V_O + N near the interface of a-ZrO2 on a-Al2O3 (0.1 Å into the amorphous Al2O3 from interface 1) was studied in TASK (remark: one site in one model; a metastable level in HSE06; the defect moves or rebonds away from this site; includes a wider rearrangement of the stack; an unsure charge correction; its depth differs with its charge; the same calculation in HSE06 missed its lab check), where its transition level above valence band of amorphous ZrO2 (+5/+4) equals 1.25 eV and its transition level above valence band of amorphous ZrO2 (+4/+3) equals 1.42 eV.
Within TASK, oxygen vacancy (V_O) close to the interface between amorphous ZrO2 and amorphous SiO2 (0.3 Å into the amorphous ZrO2 from interface 1) (remark: one site in one model; a lower structure may be missing; the same calculation in HSE06 missed its lab check) is found to have a transition level above valence band of amorphous ZrO2 (+2/0) of 3.03 eV.